Simulation summary

| Formula | Symmetry | System | Theory | Remark | Result |
|---|---|---|---|---|---|
| hexagonal wurtzite Al0.67Sc0.33N(0001) slab between the Ti-terminated (111) surfaces of two TiN electrodes shorted together | - | 8 cation planes thick, ordered alloy with zigzag chains of the rarer cation, rock-salt TiN strained to fit the film, single domain, with Al in place of the metal of the electrode's first plane at its top interface, polarized toward the top interface | r2SCAN+rVV10 | not checked against measurements; the electrode is strained by up to 5.6% | zero-field out-of-plane polarisation of the structure at the film centre, referenced to the layered hexagonal structure 111.5 μC cm⁻²; D at the film center 114.3 μC cm⁻²; out-of-plane strain at the film center relative to bulk with the same in-plane lattice parameters 0.8 % |
| wurtzite GaN | P63mc | Li on Ga's site next to O on N's site, net spin 2 μB at charge +1 and 1 μB at charge 0 | DD-r2SCAN | - | (+1/0) defect level above the top of the valence band 0.45 eV; (+1/0) defect level below the bottom of the conduction band 3.24 eV |
| CuCl(110) | - | top Cu atom (originally bonded to 3 Cl) carrying 1 OCH3 (the surface has 1 Cl fewer), 1.60 nm² cell | r2SCAN+rVV10 | the whole slab distorted, so it may not be the real surface | Bader partial charge on the copper atom 0.64 e; total Bader charge of the ligands -0.60 e; Δz of the Cu atom (positive outward) -0.31 Å; shortest bond length between the Cu atom and the surface 2.14 Å; number of unbroken bonds between the Cu atom and the surface 1 |
| reaction in which H2O2 oxidizes the Si-Si bond of the silicon model cluster SiH(SiH3)2-SiH3 in water | - | etchant 1 mol/L, concerted oxidation, no added explicit water molecules | LC-ωPBE-D3(BJ)/SMD//B3LYP-D4 | this method missed its lab check | largest free energy barrier at 25 °C measured from the reactants or any preceding minimum 176.1 kJ mol⁻¹; log10 of the per-bond transition state theory rate in s⁻¹ at 25 °C in 1 M etchant -18.1 |
| interstitial H near the amorphous SiO2/β-Ga2O3(010) interface | - | 0.0 Å into the β-Ga2O3 from interface 2, bonded to 1 O at charge +1, bonded to 1 Ga at charge -1 | hybrid DFT (HSE06) | one site in one model; the H stays a proton, with its electrons on the stack's own atoms; this method missed its lab check | U_eff = E(q+1) + E(q−1) − 2E(q) at q = 0 -0.17 eV |
| amorphous indium-gallium oxide (1:2 In:Ga) | - | In atom (neighbours O at 2.07, 2.12, 2.14, 2.19 and 2.26 Å; nearest metal Ga at 2.95 Å; 2.86 Å from the defect) at interstitial H (charge +1; as a hydroxyl; nearest metals Ga at 2.5 Å, In at 2.9 Å, In at 2.9 Å, Ga at 3.0 Å and Ga at 3.2 Å) | HSE06 ΔSCF on r2SCAN geometries | not checked against measurements; a learned potential made the glass; the structure isn't a minimum in HSE06; without the cell's charged background, about 0.2 eV higher per unit of positive charge | In 3d chemical shift in binding energy, referenced to the average of all In sites in the defect-free film 0.17 eV |
| baddeleyite (zirconia) | - | nearest-neighbor Al_{Zr}–F_{i} pair, charge -1, spin 1/2, about C1 symmetry, nucleus: Al with 5 O at 1.83 to 2.14 Å, part of the defect, 3.62 Å from the atom with the most spin | r2SCAN on HSE06 geometries | this charge is never the stable one | aluminum-27 nuclear quadrupole coupling eQV_zz/h 6.55 MHz; integrated spin magnetization in the atom's Voronoi volume 0.000 electrons |
| amorphous indium-zinc oxide (5:1 In:Zn) | - | 11 O atoms (those within 4 Å of the defect) at interstitial H (charge -1; as H on metal; nearest metals In at 1.9 Å, In at 2.0 Å, In at 2.9 Å, Zn at 3.1 Å and Zn at 3.4 Å) | DFT (r2SCAN) | not checked against measurements; a learned potential made the glass; usually not the lowest form at this charge; without the cell's charged background, about 0.2 eV higher per unit of positive charge | mean O 1s ΔBE (initial state, same atoms, defective minus defect-free) -0.11 eV |